{"compound": "bare Rh(111) surface", "system": "surface Rh atom (bonded to 9 Rh, and to Mo of the adsorbate; 0.1 Å above the adsorbate-free surface's top heavy atom) beside reacted MoOCl4 (split into Cl2MoO (on Rh) and 2 × Cl (on Rh)), coverage 1.01 × 10¹⁴ cm⁻²", "method": "RPBE ΔSCF on r2SCAN+rVV10 geometries", "remark": "its lab check passed, but had no case like this; other products may be lower", "core-level Rh 3d5/2 binding energy (from the Fermi level, calibrated to one measured line) [eV]": 307.32, "core-level Rh 3d5/2 binding-energy shift (relative to the substrate's own line) [eV]": 0.11}